Computed values

Formula; Symmetry; System; Functional; Result
CaLa2Ni4Ga2(110); No. 12; film thickness 7.6 Å; HSE; vacuum work function 2.79 eV
Cd5SeTe4(100); No. 119; film thickness 6.8 Å; r²SCAN; specific surface energy 0.30 J/m²
Mg2Ni3As; No. 166; Cu atom occupying a Ni lattice site, 1 of 12 replaced; r²SCAN; "lattice parameter along the a axis 4.999 Å; c 11.26 Å; average distance from the dopant site to its 12 nearest neighbors 2.659 Å; volume change per atom 0.776 %"
Ag2BiSbO2S2; Imma; -; HSE06+D3; mean atomic volume 17.0 Å^3/atom